Simulation summary

CH₃CH* → CH₃* + CH* on Mo(110) / optB88-vdW//rev-vdW-DF2 (remark: not checked against measurements) / reaction energy (each species adsorbed separately): -0.79 eV
the reaction C2H2* → 2 CH* on Ir(111) precovered with 23.3 B per nm², 1.03 nm² cell / optB88-vdW//rev-vdW-DF2 (remark: not checked against measurements; the surface itself rearranges; the layer rearranges into a higher form than its reference, and a lower one may exist; the layer rearranges into a lower form than its reference; the search may have missed a lower arrangement of the layer) / reaction energy (each species adsorbed separately): -1.43 eV